{"formula": "Al(CH3)Cl2 adsorbed on Co(0001)", "xc": "rev-vdW-DF2", "remark": "a bond is so stretched that an adsorbate may be little more than its pieces; some starts fell apart, so it may be short-lived", "d(Al_ads–Co_surf), shortest [Å]": 2.35, "d(Cl_ads–Co_surf), shortest [Å]": 2.33, "adsorbate Al–C bond length [Å]": 1.95, "adsorbate C–H bond length [Å]": 1.10, "adsorbate Al–Cl bond length [Å]": 2.29}
{"formula": "adsorbed AlI3 on CoAl(110) (mixed Al/Co termination, PF3 precoverage 3.3 nm⁻²)", "case": "in-plane cell area 0.91 nm²", "xc": "rev-vdW-DF2", "remark": "an adsorbed state may be short-lived", "d(Al_ads–Co_surf), shortest [Å]": 2.31, "shortest adsorbate-surface Al-Al bond length [Å]": 3.00, "d(I_ads–Co_surf), shortest [Å]": 2.60, "d(I_ads–Al_surf), shortest [Å]": 3.03, "longest Al-I bond length in the adsorbate [Å]": 2.83}